Computed values

## orthorhombic GeSe, Bi_Se center, site fraction 1/16
r2SCAN results
remark: doubtful: it includes the strain energy of another functional's geometry
substitution energy: 1.9 eV

## Mg₂ScTi₃S₈ (space group R3̄m), Se_S center (next to 1 Mg and 3 Ti), site fraction 1/16
LDA results
remark: doubtful: it includes the strain energy of another functional's geometry
substitution energy: 0.6 eV

## paraelectric SbSI, Cd_Sb center, site fraction 1/8
rVV10 results
substitution energy: 0.8 eV

## Sc₂GaAl₂N₅ (space group R3m), Hg_Al center (site 2 of 2), site fraction 1/8
PBEsol results
remark: doubtful
substitution energy: 7.4 eV

## Hf₄FeCu₃ (space group Pmmm), Pd_Cu center (next to 4 Cu, 2 Fe and 8 Hf), site fraction 1/12
r2SCAN results
remark: doubtful: the cells may differ in a second way, such as a distortion that only some of them made, so their differences needn't come from the stated change
substitution energy: -1.1 eV

## Cs₃ReO₄ (space group I4̄2m), Ba_Cs center (site 1 of 2), site fraction 1/12
PBEsol results
remark: doubtful: two programs disagree under PBEsol
substitution energy: -0.1 eV

## TaCrN (space group P31m), O_N center (site 2 of 2), site fraction 1/9
HSE06 results
substitution energy: -0.3 eV

## γ-Ni, Sc_Ni center, site fraction 1/27
r2SCAN results
substitution energy: -0.7 eV